* tetragonal (P42/nmc) ZrO2:Pr with Pr at a cation-site fraction of 18.8% and compensating V_O at an O-site fraction of 4.69%, relaxed lattice parameters and positions (zero stress), one Zr26Pr6O61 SQS, no configurational averaging: r2SCAN+rVV10 (remark: the tetragonal cell is distorted, and is tetragonal only on average; nearer to cubic than to tetragonal) ECN(Pr) 7.4, average bond length lav of Pr 2.419 Å, ECN(Zr) 6.6, average bond length lav of Zr 2.150 Å, ECN(O) 3.4, average bond length lav of O 2.177 Å